With ωB97M-V/SMD//B3LYP-D4 with no outer waters, we obtain for the complex formation equilibrium NH2OH + [Pd(NH2OH)(H2O)3]²⁺ ⇌ [Pd(NH2OH)2(H2O)2]²⁺ + H2O in aqueous medium (ligand, in any protonation state: hydroxylamine) (remark: this method missed its lab check; the method's mean absolute error on like measurements is 8.1 log units) a log10 of the association constant at 25 °C of 9.3 and a standard reaction free energy ΔG° at 25 °C of -53.2 kJ mol⁻¹.